Computed values

PBEsol run on AuSb3Se3 (P21/m, monoclinic), Si substituting for Sb (SiSb) (next to 2 Au and 3 Se), 1/12 substitution finished: density of electronic states g(E) within roughly 0.4 eV on either side of the Fermi level = 0.345 states/eV per atom
PBEsol run on CaPdAs2 (Cmcm, orthorhombic) finished: lowest optical-branch frequency at the BZ center (negative for an imaginary mode) = 49.02 cm-1
WC run on HfSnGeSiO8 (Imm2, orthorhombic) finished: mh* (harmonic average over directions) = 1.585 m_e
LDA run on AuCu3-type UPb3, Al substituting for Pb (AlPb), 1/24 substitution (remark: not the ground state) finished: density of electronic states g(E) within roughly 0.4 eV on either side of the Fermi level = 2.050 states/eV per atom, spin polarization ratio near the Fermi energy = 61.62 %, total spin moment ms of the cell = 18.75 μ_B, largest atomic spin magnetic moment = 2.180 μ_B
HSE06 run on β′-Mg9Si5, Sb substituting for Mg (SbMg) (11-fold site), 1/18 substitution finished: density of electronic states g(E) within roughly 0.4 eV on either side of the Fermi level = 0.106 states/eV per atom
PBEsol run on Ti5Mo2C7 (R-3m, rhombohedral) finished: density of electronic states g(E) within roughly 0.4 eV on either side of the Fermi level = 0.286 states/eV per atom
HSE06 run on (11-20)-oriented PbSnPo2 surface (R-3m, rhombohedral), 9.2 Å slab finished: computed direct band gap = 0.827 eV
vdW-DF3-opt2 run on (10-10)-oriented Li2NbF6 surface (P-31m, trigonal), 17.1 Å slab (remark: doubtful: a missing or small moment may come from starting with too little spin, or none) finished: work function φ = 3.1 eV
HSE06 run on Ta6AuSb (P-4m2, tetragonal) finished: computed band gap = 0.0 eV
MACE-MPA-0 (machine-learned potential) run on Sn3Br2I4 (P-3m1, trigonal), neutral Li interstitial (Li_i), 36-atom cell, μi = μi(pure element) (remark: doubtful: it includes the strain energy of another functional's geometry) finished: E_f = -1.2 eV
r2SCAN run on Cd2Hg2SeTe3 (Amm2, orthorhombic), Cl substituting for Te (ClTe) (site 2 of 2), 1/12 substitution finished: unit-cell edge length a = 4.568 angstrom, unit-cell parameter b = 9.248 angstrom, lattice parameter c = 12.87 angstrom, average distance from the impurity site to the 4 nearest atoms = 3.003 angstrom, atomic volume change ΔΩ/Ω0 = 0.554 %
PBEsol run on La6AgGa (I4/mmm), (100) surface, 13.3 Å film finished: work function φ = 3.0 eV
MACE-MPA-0 (machine-learned potential) run on Be4Sn4P4BiSb3 (P1, triclinic) finished: GH = 28.15 GPa, polycrystalline Young's modulus (Hill) = 72.62 GPa, highest Γ-point phonon frequency of the simulation cell = 544.2 cm-1, enthalpy of mixing ΔH_mix from the Cc end members BeSnPBi and BeSnPSb = 0.841 meV/atom, VRH Poisson's ratio = 0.290, aggregate compressional wave velocity VP = 4.263 km s⁻¹
mBEEF run on MgBeSnPbAs4 (I-4, tetragonal) finished: E_f = -0.2 eV atom⁻¹
r2SCAN run on PtAu7 (Fm-3m, cubic), neutral Au interstitial (Au_i), 32-atom supercell finished: density of electronic states g(E) within roughly 0.4 eV on either side of the Fermi level = 0.259 states/eV per atom
HSE06 run on Y4Mg6SiGe3 (P1, triclinic) finished: computed band gap = 0.0 eV
rMS-RPBEl run on MgLa7 (Fm-3m, cubic), neutral La vacancy (VLa) (next to 10 La and 2 Mg), 32-atom supercell, Mg-rich conditions (remark: doubtful: it includes the strain energy of another functional's geometry) finished: E_f = 1.6 eV
HSE06 run on (100)-oriented Pb5Se2Te3 surface (I4/mmm, tetragonal), 4.5 Å slab finished: electron affinity = 3.3 eV
AM05 run on Sr4Zn (I4/mmm, tetragonal), Li substituting for Zn (LiZn), 1/5 substitution finished: density of electronic states g(E) within roughly 0.4 eV on either side of the Fermi level = 0.931 states/eV per atom
CHGNet 0.3.0 (machine-learned potential) run on (001)-oriented HgCd2 surface (I4/mmm, tetragonal), 13.0 Å slab finished: surface energy = 0.2 J m⁻²
r2SCAN+D3(BJ) run on Ta2W2S7Te (P1, triclinic), neutral W vacancy (VW) (5-fold site), 24-atom supercell finished: average outward breathing displacement of the defect's nearest neighbours = 0.009 angstrom, largest host-atom relaxation distance = 0.534 angstrom
r2SCAN run on AgZn2Ga (P4/mmm, tetragonal), Cu substituting for Zn (CuZn), 1/16 substitution (remark: doubtful: the k-mesh, or the interpolation on it, may be too coarse) finished: density of electronic states g(E) within roughly 0.4 eV on either side of the Fermi level = 0.246 states/eV per atom
r2SCAN run on Zr2AsN, (110) film, about 8 Å thick ({100} on the underlying cubic axes), with C for the outermost As finished: work function φ = 2.8 eV
HSE06 run on (101)-oriented Ti3Mo2Zn surface (P4/mmm, tetragonal), 9.0 Å slab (remark: doubtful: the average over energy may be far from the value at the Fermi level itself, and can even change the other way) finished: density of electronic states g(E) within roughly 0.2 eV on either side of the Fermi level = 0.729 states/eV per atom
r2SCAN run on Ti5CuAl4 (P4/mmm), (101) surface, 11.1 Å film finished: density of electronic states g(E) within roughly 0.2 eV on either side of the Fermi level = 0.910 states/eV per atom
HSE06 run on Fr3As (P63/mmc), (0001) surface, 22.7 Å film finished: density of electronic states g(E) within roughly 0.2 eV on either side of the Fermi level = 0.544 states/eV per atom
rev-vdW-DF2 run on Hf2Ge (I4/mcm, tetragonal), vanadium substituting for Ge, 1/8 substitution (remark: doubtful: it includes the strain energy of another functional's geometry) finished: substitution energy = 3.0 eV
GFN1-xTB (tight binding) run on Pt4SeS3 (Pm-3m, cubic) (remark: doubtful: the cell and its end members may not have kept one structure) finished: enthalpy of mixing ΔH_mix from the Fm-3m end members PtS and PtSe = 7.123 meV/atom
PBEsol run on (010)-oriented CoNiB surface (Fdd2, orthorhombic), 9.2 Å slab finished: work function φ = 5.4 eV
PBEsol run on Ba3CaO4 (Pm-3m, cubic) finished: VRH Poisson's ratio = 0.282, aggregate compressional wave velocity VP = 5.007 km s⁻¹, vt (polycrystal) = 2.757 km s⁻¹, Debye temperature from elastic wave velocities = 341.4 K
r2SCAN run on K3TiNb2O9 (P-3m1), neutral K vacancy (site 1 of 2), 30-atom cell, from the pure elements finished: E_f = 5.1 eV
HSE06 run on monoclinic AlNbO4, Cd substituting for Nb (CdNb), dopant: Cd, 25% (remark: doubtful) finished: computed max. energy gap near EF = 2.391 eV